Simulation summary

* Ag3 Cr2 Mn1 Se6 (C2/m): DFT (r2SCAN) ρ × λ (worst axis) 76.0 ×10⁻¹⁶ Ω m², transport spin polarization 99 %
* C12H32Br2NiO4S6 (P-1): r2SCAN+rVV10 effective mass of holes in the [110] direction 13 m_0